DFT results

Compound	Case	Functional	Remark	Frenkel–Kontorova width of a shear-type domain wall [nm]
2 QL α-In₂Se₃ film (octahedral sides out, tetrahedral sides in) sheared from AcBbA BcCaB to AcBbA CaAbC stacking order	under a normal load of 0.5 GPa, stacking sequence read from the bottom, uppercase = anion	r2SCAN+rVV10	this method missed its lab check; a layer's own planes slip at some shifts, so it may keep its form only by symmetry	3.23
antiparallel bilayer SnSe₂ sliding from AbC AcB to AbC BaC stacking	under a normal load of 1 GPa, stacking sequence read from the bottom, uppercase = anion	rev-vdW-DF2	the same calculation in r2SCAN+rVV10 missed its lab check; sensitive to the choice of valence shells	2.45
a parallel bilayer of WS2 sliding from AbA BcB to AbA CaC stacking	at -4% biaxial strain, sites lettered from the bottom, anions in capitals	r2SCAN+rVV10	this method missed its lab check	5.29
parallel-aligned BN homobilayer undergoing in-plane interlayer translation from Ab Bc to Ab Ca registry	εxx = εyy = -4%, atomic planes listed from the bottom, A/B/C for anions and a/b/c for cations	optB86b-vdW	the same calculation in r2SCAN+rVV10 missed its lab check; sensitive to the choice of valence shells	7.15
0°-aligned WSe₂ bilayer undergoing interlayer slip from AbA-BcB to AbA-CaC stacking	εxx = εyy = -4%, atomic planes listed from the bottom, A/B/C for anions and a/b/c for cations	rev-vdW-DF2	the same calculation in r2SCAN+rVV10 missed its lab check; sensitive to the choice of valence shells	4.87